Computed values

CuIn2SnO6 (P-6m2) was studied in GGA-PBEsol, where its density of states within about 0.2 eV of the Fermi level equals 0.254 states/eV per atom, its spin polarisation near the Fermi level equals 65.35 % and its largest spin moment on one atom equals 0.537 μB.
zirconium nitride bromide (ZrNBr) (Cmmm) (at 6 GPa) was studied in DFT-LDA, where its density of states within about 0.2 eV of the Fermi level equals 0.254 states/eV per atom.
AuCuIn (Cmcm) (+2% biaxial strain in the (001) plane, other dimensions held) was studied in GGA-PBE, where its density of states within about 0.2 eV of the Fermi level equals 0.284 states/eV per atom, its energy relative to the unstrained cell equals 7.134 meV/atom and its mean in-plane stress, positive in tension equals 3.339 GPa.
Ge2Ni3PtSi2 (Pm) was studied in AM05, where its density of states within about 0.2 eV of the Fermi level equals 0.295 states/eV per atom.
CoFeNi2 (Pmm2) (-2% biaxial strain in the (001) plane) was studied in GGA-PBEsol, where its density of states within about 0.2 eV of the Fermi level equals 0.723 states/eV per atom, its spin polarisation near the Fermi level equals -57.09 %, its largest spin moment on one atom equals 2.741 μB, its energy relative to the unstrained cell equals 9.230 meV/atom and its mean in-plane stress, positive in tension equals -6.633 GPa.
BAlPSb (R3m) (at 4 GPa) was studied in rSCAN, where its density of states within about 0.2 eV of the Fermi level equals 0.278 states/eV per atom.
Within GGA-PBEsol, Mn2SSe (R-3m) (+3.6% biaxial strain in the (11-20) plane) (remark: not the ground state) is found to have a density of states within about 0.2 eV of the Fermi level of 0.581 states/eV per atom, a mean Fermi velocity of 4.683 10⁵ m/s, a spin polarisation near the Fermi level of -13.81 %, a largest spin moment on one atom of 3.855 μB, an energy relative to the unstrained cell of 15.26 meV/atom and a mean in-plane stress, positive in tension of 4.140 GPa.
Within GGA-PBEsol, CoGe3Si3W2 (I4mm) is found to have a density of states within about 0.2 eV of the Fermi level of 0.240 states/eV per atom.
Within LDA (VWN), a sheet of MoReSe4 is found to have a density of states within about 0.2 eV of the Fermi level of 0.474 states/eV per atom.
ordered Sn0.125Si0.375Ge0.5 (Cm) (+0.75% biaxial strain in the (100) plane) was studied in GGA-PBEsol, where its density of states within about 0.2 eV of the Fermi level equals 0.054 states/eV per atom, its energy relative to the unstrained cell equals 1.209 meV/atom and its mean in-plane stress, positive in tension equals 1.183 GPa.
epsilon-FeSi-type nickel monosilicide was studied in AM05, where its density of states within about 0.2 eV of the Fermi level equals 0.329 states/eV per atom.
BiPb (Pm-3m) was studied in GGA-PBE, where its density of states within about 0.2 eV of the Fermi level equals 0.623 states/eV per atom and its mean Fermi velocity equals 11.03 10⁵ m/s.
Within WC, Co2CuTa (P4/mmm) is found to have a density of states within about 0.2 eV of the Fermi level of 0.651 states/eV per atom, a mean Fermi velocity of 1.750 10⁵ m/s and a largest spin moment on one atom of 0.000 μB.
Within PBE+U, PbFe2SnO6 (Fm-3m) is found to have a density of states within about 0.2 eV of the Fermi level of 0.280 states/eV per atom, a spin polarisation near the Fermi level of 61.49 % and a largest spin moment on one atom of 3.816 μB.
Within RPBE, MgCu2-type Pd2Sr (on the lattice of SrRh2) is found to have a density of states within about 0.2 eV of the Fermi level of 0.390 states/eV per atom.
ErNi4Ag (F-43m) was studied in r²SCAN (remark: doubtful), where its density of states within about 0.2 eV of the Fermi level equals 0.776 states/eV per atom and its spin polarisation near the Fermi level equals -58.46 %.
AgBi2 (I4/mmm) (on the lattice of AgIn2) was studied in revPBE, where its density of states within about 0.2 eV of the Fermi level equals 0.445 states/eV per atom and its mean Fermi velocity equals 10.84 10⁵ m/s.
HfMoN2 (P-6m2) was studied in GGA-PBE, where its density of states within about 0.2 eV of the Fermi level equals 0.634 states/eV per atom.
Within GGA-PBEsol, Zr2CP (P4/mmm) is found to have a density of states within about 0.2 eV of the Fermi level of 0.323 states/eV per atom, a mean Fermi velocity of 7.063 10⁵ m/s, a shear modulus (Hill average) of 119.4 GPa, a Young's modulus (Hill average) of 293.1 GPa, an elastic constant C11 of 330.4 GPa and an elastic constant C12 of 144.4 GPa.
A sheet of SnTiSSe3 was studied in r²SCAN, where its density of states within about 0.2 eV of the Fermi level equals 0.181 states/eV per atom.
Within r²SCAN, CoNiO2 (R-3m) (remark: doubtful) is found to have a density of states within about 0.2 eV of the Fermi level of 0.212 states/eV per atom.
titanium monosulfide (TiS) (P63mc) was studied in GGA-PBEsol (remark: doubtful), where its density of states within about 0.2 eV of the Fermi level equals 0.571 states/eV per atom.
Within DFT-LDA, TaMoO4 (Pm) is found to have a density of states within about 0.2 eV of the Fermi level of 0.312 states/eV per atom.
CoCu4Ni (R-3m) was studied in DFT-LDA, where its density of states within about 0.2 eV of the Fermi level equals 1.215 states/eV per atom, its spin polarisation near the Fermi level equals -57.64 % and its largest spin moment on one atom equals 1.243 μB.
A sheet of zirconium ditelluride (ZrTe2) (-0.75% biaxial strain in its plane) was studied in rSCAN, where its density of states within about 0.2 eV of the Fermi level equals 0.304 states/eV per atom.
As2Cu4LiP (P4/mmm) (at 8 GPa) was studied in optB86b-vdW, where its density of states within about 0.2 eV of the Fermi level equals 0.338 states/eV per atom.
Within GGA-PBEsol, CHfNW (P3m1) is found to have a density of states within about 0.2 eV of the Fermi level of 0.361 states/eV per atom and a mean Fermi velocity of 3.681 10⁵ m/s.
MoReS4 (P-6m2) was studied in GGA-PBEsol, where its density of states within about 0.2 eV of the Fermi level equals 0.554 states/eV per atom.
Al2Co3Pt3 (Fmmm) was studied in r²SCAN, where its density of states within about 0.2 eV of the Fermi level equals 0.481 states/eV per atom, its spin polarisation near the Fermi level equals -70.72 % and its largest spin moment on one atom equals 1.841 μB.
hexagonal molybdenum phosphide was studied in GGA-PBE, where its density of states within about 0.2 eV of the Fermi level equals 0.400 states/eV per atom, its mean Fermi velocity equals 6.060 10⁵ m/s, its shear modulus (Hill average) equals 138.5 GPa, its Young's modulus (Hill average) equals 343.5 GPa, its elastic constant C11 equals 345.8 GPa and its elastic constant C12 equals 120.3 GPa.
Within WC, Al2CoRu (P4/mmm) is found to have a density of states within about 0.2 eV of the Fermi level of 0.555 states/eV per atom and a mean Fermi velocity of 3.857 10⁵ m/s.
Within r²SCAN, Co2FeNi (P3m1) (on the lattice of IrCo2Ni) is found to have a density of states within about 0.2 eV of the Fermi level of 0.804 states/eV per atom, a mean Fermi velocity of 3.200 10⁵ m/s, a spin polarisation near the Fermi level of -66.77 % and a largest spin moment on one atom of 2.930 μB.